| formula | symmetry | theory | density ρ [g/cm³] | energy above the convex hull of competing phases [meV/atom] | cohesive energy [eV/atom] |
|---|---|---|---|---|---|
| NaMo2SbO8 | C2 | r2SCAN | 4.68 | 11 | 5.13 |